Calculated properties

MgO (magnesia) (Fm-3m, No. 225), Cr(Mg) center, charge 0, spin 2, about D4h symmetry, nucleus: Mg with 6 O at 2.05 to 2.11 Å, 4.23 Å from the atom with the most spin, mean of 4 alike by r2SCAN on HSE06 geometries (remark: the isotropic part lacks core polarization) → isotropic HFCC of magnesium-25 -0.59 MHz, anisotropic ²⁵Mg hyperfine coupling constant b (A∥ = a + 2b) -0.09 MHz